DFT results

cubic Al7 Ga6 Sc4 (space group #229); r²SCAN (remark: metallic, and in good metals electrons carry most of the heat); Pugh ratio (K/G) 2.64; longitudinal speed of sound 5.45 km/s; speed of sound (transverse waves) 2.73 km/s; Debye velocity 3.07 km/s; T_Debye 353 K; κL,min 0.91 W/(m K)
orthorhombic Ca3 Ga2 Ge2 (space group #71); r²SCAN (remark: metallic, and in good metals electrons carry most of the heat); Pugh ratio (K/G) 1.33; longitudinal speed of sound 5.14 km/s; speed of sound (transverse waves) 3.15 km/s; Debye velocity 3.48 km/s; T_Debye 359 K; κL,min 0.77 W/(m K)